DFT results

When an H atom (of a hydroxyl; nearest O at 0.992 and 1.58 Å; its O has Zn at 1.93 Å (which has 4 O), Ga at 1.96 Å (6 O)) at interstitial H (charge -1; as a hydroxyl; nearest metals Zn at 2.2 Å, Ga at 2.2 Å, Ga at 2.6 Å, Zn at 2.8 Å and In at 3.1 Å) in amorphous InGaZnO4 is calculated with LAK on r²SCAN geometries (remark: such values missed their lab check, which had only other elements; a learned potential made the glass; metals trap two of the electrons, and in HSE06 such forms are almost never as stable as charge +1; includes a lasting rearrangement of the glass), the quadrupole coupling C_Q of ²H is 0.200 MHz and the field-gradient asymmetry η is 0.14.